Within DFT (PBEsol), Ni2AuCd intermetallic in P4/mmm (uniaxially strained by +1% along [100]) is found to have a V/N of 14 A^3/atom.